According to PBE0-D3(BJ)/SMD//B3LYP-D4, the reaction Si(OH)$_2$F-OH + F⁻ (Si–O cleavage, aq) (3 further explicit waters, etchant at 1 mol/L, associative path) (remark: this method missed its lab check) has a G(reactant complex) − G(separated reactants) at 25 °C of -1.9 kJ/mol, a Gibbs free energy of the first transition state (Si-F bond formation) relative to the separated reactants at 25 °C of 25.3 kJ/mol, a free energy of the adduct intermediate relative to the isolated reactants at 25 °C of 3.5 kJ/mol, a Gibbs energy of the Si–O cleavage/H-transfer transition state TS2 at 25 °C relative to the reactants at infinite separation of 71.4 kJ/mol and a ΔG of the product complex vs. separated reactants (25 °C) of 4.5 kJ/mol. At the HSE06-D3//r2SCAN+rVV10 level, adsorbed XeF$_2$ on a bare monoclinic HfO$_2$ ($\bar{1}$11) surface (coverage 0.76 per nm², intact) (remark: not checked against measurements; at best metastable, as a reacted form is lower in r2SCAN+rVV10) shows an adsorption energy E$_{ads}$ (negative = exothermic) of -0.94 eV. According to LAK on r2SCAN geometries, an In atom (bonded to 5 O at 2.06 to 2.21 Å) in amorphous mixed oxide of indium, gallium and zinc in the atomic proportions 2:1:2 (defect-free, quenched sample 2) (remark: such values missed their lab check, which had only other elements; a learned potential made the glass) has a QCC C_Q for In-115 of 115 MHz. At the transition-state theory on r2SCAN-D4//PBE0-D3(BJ) level, the gas-phase reaction AsH2(OSiMe3) → AsH + SiMe3(OH) (remark: not checked against measurements; the products need a change of spin) shows a log10 of the first-order rate coefficient at the high-pressure limit, in s⁻¹, at 200 °C of -9.7, a log10 of the first-order rate coefficient at the high-pressure limit, in s⁻¹, at 300 °C of -5.7 and a log10 of the first-order rate coefficient at the high-pressure limit, in s⁻¹, at 400 °C of -2.8. At the HSE06 (partly with r2SCAN force constants) + T-matrix and Boltzmann transport level, a Cu$_{Al}$ center in AlSb (aluminium antimonide) (charge -2, no free-carrier scattering) (remark: the same calculation in r2SCAN missed its lab check on dopants that give free carriers; the defect's scattering is probably a little low) shows a lattice thermal conductivity at 300 K for a defect concentration of 1 × 10¹⁷ cm⁻³ of 68.5 W/m·K, a κ$_{lat}$(300 K) at a defect concentration of 1×10¹⁸ cm⁻³ of 67.5 W/m·K, a phonon thermal conductivity at 300 K and a defect density of 1 × 10¹⁹ cm⁻³ of 59.9 W/m·K, a κ$_L$ at 300 K with 1 × 10²⁰ defects/cm³ of 35.9 W/m·K and a 300 K lattice thermal conductivity at a defect density of 1E21 cm-3 of 14.7 W/m·K. At the B3LYP-D4/C-PCM with no outer waters level, [SbCl$_2$(OH)(H$_2$O)]⁰(aq) (seesaw, singlet) shows a distance from the most positive H to its bonded O atom of 0.972 Å, a zero-point energy (ZPE) of 100.8 kJ/mol and a CN of Sb of 4. At the r2SCAN+rVV10//rev-vdW-DF2 level, the reaction RhCp(CO)2(g) + SiHCl3(g) + 3/2 H2(g) → RhSi(s) + CpH(g) + 2 CO(g) + 3 HCl(g) (remark: this method missed its lab check, putting depositions too far uphill) shows an electronic energy of reaction of 2.12 eV, a Gibbs free energy change at 200 °C for gaseous reactants and products each at 1 bar of 0.37 eV, a Gibbs free energy change at 300 °C for gaseous reactants and products each at 1 bar of 0.02 eV and a Gibbs free energy change at 400 °C for gaseous reactants and products each at 1 bar of -0.33 eV. At the ωB97M-V/SMD//B3LYP-D4 with no outer waters level, aqueous [Ag(CH2N5)(H2O)] (linear, singlet, ligand bound by 1 ring N; ligand, in any protonation state: 5-aminotetrazolate) shows an Ag–N(ring) WBI of 0.33 and a Wiberg bond index (WBI) of the Ag–water bond of 0.18. At the r2SCAN level, an O atom (bonded to 1 In and 3 Zn; 3.55 Å from the defect) at an O vacancy (charge 0; the missing O was bonded to 1 In, 1 Ga and 1 Zn; nearest metals In at 1.6 Å, Ga at 1.7 Å, Zn at 2.2 Å, Zn at 3.0 Å and Ga at 3.6 Å) in amorphous InGaZnO$_4$ (remark: not checked against measurements; a learned potential made the glass; with the core hole its sign may differ) shows an initial-state chemical shift of the O 1s binding energy from its mean in the defect-free film of -0.36 eV and a defect-induced initial-state shift in the O 1s binding energy of the same atom of 0.11 eV. According to r2SCAN, a F$_{i}$ center in PtAl$_2$ (platinum dialuminide) (Fm$\bar{3}$m, #225) (most stable site, F next to 2 Al and 1 Pt, F taken from F2 gas) (remark: not checked against measurements; a lower, broken-up form of the interstitial isn't counted) has an energy of solution ΔE$_{sol}$ (ZPE not included) of -1.81 eV and a solution energy E$_{sol}$ including zero-point energy of -1.79 eV. According to ωB97X-D3(BJ), gaseous Ti(OtBu)3⁻ (singlet, anion of: tris(tert-butoxo)titanium) has a ZPE correction of 10.231 eV. At the HSE06-D3(BJ)//r2SCAN+rVV10 level, tetrakis(dimethylamido)zirconium adsorbed on a-Si$_3$N$_4$ with 4.3 NH$_2$/nm² and 4.3 NH/nm² (1.16 nm² cell) (remark: not checked against measurements; one patch of a glass that a learned potential made; the slab has a lower form) shows an adsorption energy for molecular (undissociated) adsorption, negative if favorable of -1.31 eV.